Computed values

Task: estimate the optB88-vdW result for MgY4ScOs2 (space group R-3m) (remark: doubtful: it includes the strain energy of another functional's geometry).
Answer: E<sub>f</sub> -0.11 eV per atom

Task: estimate the r2SCAN+rVV10 result for rhombohedral AlCr<sub>2</sub>VO<sub>6</sub> (space group #146) ((0001) in-plane biaxial strain of +2%) (remark: not the ground state).
Answer: maximum local spin moment 2.503 μ_B

Q: What does PBE give for cubic Mn (space group #229) (remark: not the ground state)?
A: The elastic stiffness constant C<sub>12</sub> is 233.3 GPa, the elastic stiffness constant C<sub>44</sub> is 137.9 GPa and the maximum local spin moment is 0.865 μ_B.
Measurements on Mn (γ) find an ordered moment of 2.4 μB (for Mn, antiferromagnetic).

Task: estimate the CHGNet 0.3.0 (machine-learned potential) result for cubic Cr<sub>4</sub>AlCuS<sub>8</sub> (space group #216) (+1.5% (001) biaxial strain, out-of-plane dimension fixed).
Answer: softest optical mode frequency at q = 0 (negative if unstable) 87.67 cm-1

Q: What does PBE+U give for orthorhombic Nb<sub>2</sub>Co<sub>2</sub>SrO<sub>9</sub> (space group #36)?
A: The E<sub>f</sub> is -2.42 eV per atom.

Task: estimate the PET-OMAD-S (machine-learned potential) result for Ti3HfCN3 (space group R3m).
Answer: cell volume per atom 10.0 Å³/atom

Q: What does PBEsol give for HfPdSiP (space group P4/nmm)?
A: The E<sub>f</sub> is -0.76 eV per atom.

Q: What does PBE give for rock-salt TaC (space group Fm-3m) (-2% uniaxial strain along [111])?
A: The average DOS within approximately ±0.2 eV of the Fermi level is 0.319 states/eV per atom, the avg. Fermi velocity v<sub>F</sub> is 9.389 10⁵ m/s, the total energy per atom referenced to zero strain is 6.066 meV atom⁻¹ and the σ (uniaxial, tension positive) is -8.622 GPa.

Q: What does MACE-MPA-0+D3(BJ) (machine-learned potential) give for tetragonal HfAl<sub>2</sub>MgO<sub>6</sub> (space group #123)?
A: The cell volume per atom is 9.5 Å³/atom.

Q: What does PET-OMat-S (machine-learned potential) give for tetragonal Cu<sub>2</sub>Ni<sub>2</sub>Mn (space group #139)?
A: The softest optical mode frequency at q = 0 (negative if unstable) is 121.6 cm-1.

Q: What does PBEsol give for hexagonal Al<sub>2</sub>BN<sub>3</sub> (space group #186) (under 12 GPa) (remark: doubtful)?
A: The CBM effective mass is 0.51 m_0.

Task: estimate the PBEsol result for K2O6BrCl (space group R3m) (+3.6% uniaxial strain along [1-100]).
Answer: lattice constant a 5.987 Å, length of lattice vector c 16.74 Å, ρ<sub>calc</sub> 2.835 g/cm^3, avg. NN distance r<sub>NN</sub> 1.839 Å, minimum distance from Cl to its nearest neighbors 1.506 Å and longest center-to-vertex distance in the Cl coordination polyhedron 1.508 Å